Simulation summary

Within r2SCAN-D4//ωB97X-D3(BJ), dissociative electron capture by gaseous MoHF₄ to give MoF₄⁻ and atomic hydrogen (remark: not checked against measurements) is found to have a thermochemical threshold at 0 K of -0.29 eV.

Within optB88-vdW//rev-vdW-DF2, SiHCl₃ on the Co/Si-terminated (100) surface of CoSi at an initial O coverage of 7.7 atoms nm⁻² (slab area 1.17 × 10⁻¹⁴ cm² per cell) (remark: the same calculation in rev-vdW-DF2 missed its lab check on clean surfaces; the surface itself rearranges; the layer rearranges into a lower form than its reference; an adsorbed state may be short-lived; it may split as it lands; a pose with a barely broken bond is lower; the layer has a lower arrangement that the search missed; it binds differently on the clean surface) is found to have a weakening of adsorption relative to the clean surface (positive if weaker) of 0.27 eV.

the gas-phase reaction Sc(OMe)3 + NH3 → Sc(NH2)(OMe)2 + MeOH was studied in PBE0-D3(BJ) (remark: not checked against measurements), where its enthalpy change of the reaction at 298 K equals 72.3 kJ/mol and its ΔS_rxn at 298 K and 1 bar equals 13 J/(mol K).

Within ωB97M(2) with measured sublimation enthalpies and rev-vdW-DF2's formation energy of the solid, the reaction Ti(C6H6)2(g) + 1/2 [AlCl3]2(g) + 3/2 H2(g) → TiAl(s) + 2 C6H6(g) + 3 HCl(g) (remark: the same calculation in ωB97M-V missed its lab check) is found to have a heat of reaction at 298 K (ΔH) of 2.93 eV.

gaseous SnOCl2 (name: dichlorooxotin) was studied in ωB97M-V//ωB97X-D3(BJ) (remark: not checked against measurements; spin-contaminated), where its VDE of the anion equals 4.11 eV.

Within LAK on r2SCAN geometries, a Ga atom (neighbours O at 1.85, 1.86 and 1.87 Å; nearest metal In at 3.02 Å; 1.77 Å from the defect) with the most spin in its sphere at an O vacancy holding one H (charge 0; as H on metal; the missing O was bonded to 3 Ga; nearest metals Ga at 1.8 Å, In at 2.0 Å, Ga at 2.7 Å, Ga at 3.3 Å and Ga at 3.4 Å) in amorphous In-Ga oxide (In:Ga = 1:1) (remark: not checked against measurements; a learned potential made the glass; the isotropic part lacks core polarization; this form is never the stable one in HSE06) is found to have an A_iso(⁶⁹Ga) of 1527 MHz, a smallest-magnitude principal value of the ⁶⁹Ga hyperfine tensor of 1455 MHz, an intermediate-magnitude principal value of the ⁶⁹Ga hyperfine tensor of 1457 MHz and a ⁶⁹Ga hyperfine principal value (largest in magnitude) of 1669 MHz.

Within transition-state theory on r2SCAN+rVV10, the etch step *HfCl2 + HCl(g) → *HfCl2-Cl + H (on 1 O) (HCl splitting its H-Cl bond) on chlorinated monoclinic HfO₂ (-111) slab, with terminal Cl at 2.3 per nm² and bridging Cl at 6.9 per nm² (at a site where one Hf atom starts bonded to O at 1.98, O at 2.03, O at 2.06, O at 2.17, O at 2.31, Cl at 2.42, Cl at 2.73 Å, 1.31 nm² cell) (remark: not checked against measurements; includes the strain of a crowded layer) is found to have a log10 of the reaction rate per free site (s⁻¹) from the gas at 1 Torr and 25 °C of -29.8, a log10 of the reaction rate per free site (s⁻¹) from the gas at 1 Torr and 250 °C of -16.1, a log10 of the reaction rate per free site (s⁻¹) from the gas at 1 Torr and 600 °C of -8.8, a log10 k (k in s⁻¹) at 25 °C, starting from the adsorbed state of -24.7, a log10 k (k in s⁻¹) at 250 °C, starting from the adsorbed state of -9.3 and a log10 k (k in s⁻¹) at 600 °C, starting from the adsorbed state of -1.2.

gaseous SiH(NHtBu)⁺ (doublet, cation of: (tert-butylamido)hydridosilicon) was studied in ωB97X-D3(BJ), where its charge on the Si atom from Hirshfeld population analysis (HPA) equals 0.66 e, its Hirshfeld charge q of the H atom bonded only to the central Si equals 0.02 e, its Hirshfeld charge on the tert-butylamido ligand equals 0.31 e, its spin population (Hirshfeld) of the silicon atom equals 0.77, its Hirshfeld spin population on the terminal H atom bonded to the central Si equals 0.13 and its Hirshfeld spin population on the tert-butylamido ligand equals 0.10.

Sn_Ga at the (111) intrinsic stacking fault in gallium nitride (space group F-43m, No. 216) (in the q = +1 charge state) was studied in r2SCAN (remark: not checked against measurements), where its dopant segregation energy at the site closest to the fault plane, taken from the side of the polar fault with the lower dopant energy, negative values meaning segregation is favored equals 0.070 eV and its dopant segregation energy at the most favorable site near the fault, taken from the side of the polar fault with the lower dopant energy, negative values meaning segregation is favored equals -0.007 eV.

W(CH₃)₆(ads) → W(CH₃)₅(ads) + CH₃(ads) on W(110) was studied in harmonic transition-state theory on optB88-vdW//rev-vdW-DF2 (remark: the same calculation in rev-vdW-DF2 missed its lab check on barriers), where its base-10 logarithm of the forward reaction rate constant in s⁻¹ at 200 °C equals 11.2, its base-10 logarithm of the forward reaction rate constant in s⁻¹ at 300 °C equals 11.4, its base-10 logarithm of the forward reaction rate constant in s⁻¹ at 400 °C equals 11.4, its 300 °C reverse rate constant per site at unit coverages, log10(k/s⁻¹) equals -20.2 and its log10 of the reactive uptake coefficient per gas-surface collision at T = 300 °C equals 0.0.

Nb₂CS MAX phase (space group P6₃/mmc, No. 194) (r2SCAN lattice parameters and atomic positions) was studied in r2SCAN, where its mean Fermi velocity vF equals 5.91 ×10⁵ m/s.

A Cr-for-Sc substitution (Cr_Sc) in ordered Sc₀.₁₂₅Al₀.₈₇₅N (space group Cm, No. 8) (alloy with an ordered atomic arrangement) was studied in HSE06, where its nearest-neighbour Cr–N distance, charge state +2 equals 1.78 angstrom, its displacement of Cr from the lattice site in charge state +2 equals 0.04 angstrom, its nearest-neighbour Cr–N distance, charge state 0 equals 1.94 angstrom, its displacement of Cr from the lattice site in charge state 0 equals 0.02 angstrom, its nearest-neighbour Cr–N distance, charge state -1 equals 2.02 angstrom and its displacement of Cr from the lattice site in charge state -1 equals 0.10 angstrom.

An O vacancy (charge 0; 4.6 Å into the amorphous SiO2 from the interface at the Si face (0001) of 4H-SiC; nearest its centre are Si at 1.3 Å, Si at 1.3 Å and O at 2.4 Å) in a stack of nitrided SiO₂/4H-SiC (polar faces) was studied in PBEsol on HSE06 geometries (remark: atoms' shifts narrowly missed their lab check; one small model of the interface), where its initial-state O 1s binding energy shift due to the defect, for a single atom 3.1 Å from the defect centre equals 0.07 eV, its initial-state O 1s binding energy shift due to the defect, for a single atom 3.3 Å from the defect centre equals -0.06 eV, its initial-state Si 2p binding energy shift due to the defect, for a single atom 3.4 Å from the defect centre equals 0.00 eV, its initial-state O 1s binding energy shift due to the defect, for a single atom 3.5 Å from the defect centre equals 0.03 eV, its initial-state Si 2p binding energy shift due to the defect, for a single atom 3.7 Å from the defect centre equals 0.03 eV and its initial-state N 1s binding energy shift due to the defect, for a single atom 3.8 Å from the defect centre equals -0.03 eV.

The band of the Si-O stretch of O bonded to Hf and Si (mixed with the symmetric Hf-O stretch of O bonded to Hf and Si; motion of the slab's own bonds; the highest in wavenumber of 3 such; one mode per cell) at the reacting site after the step O-H* + (O)2HfCl2* → (O)3HfCl* + HCl (earlier: HfCl4 binds at O-H and loses Cl as HCl, then the grafted group loses Cl as HCl to another O-H) on a-SiO₂ (4.1 OH/nm²) (computational cell 1.5 nm² in area) was studied in r2SCAN+rVV10 (remark: not checked against measurements; one small patch, and a learned potential made the glass; the product may have lower forms), where its per-cell infrared absorption intensity for light polarized normal to the surface equals 380 km/mol.

Within r2SCAN+rVV10, Al,Nb-codoped polar orthorhombic HfO₂ (Pca2₁) with 6.25% Al and 6.25% Nb on the cation sites (zero stress, single Hf₂₈Al₂Nb₂O₆₄ SQS cell, homogeneous polarization switching with polar and spacer layers interchanged) (remark: this method missed its lab check; real films switch at far lower fields) is found to have an intrinsic switching field from the maximum slope of the energy path, forward of 10.8 MV/cm and an ideal coercive field from the steepest point of the switching energy profile, backward of 10.7 MV/cm.

Within r2SCAN+rVV10, tetragonal (P42/nmc) Hf0.5Zr0.5O2 with uncompensated vacancies on 4.69% of the O sites (stress-free, one quasi-random Hf16Zr16O61 cell) is found to have an effective CN of Hf of 6.5, an average bond length lav of Hf of 2.134 angstrom, an effective CN of Zr of 6.3, an average bond length lav of Zr of 2.161 angstrom, an effective CN of O of 3.4 and an average bond length lav of O of 2.147 angstrom.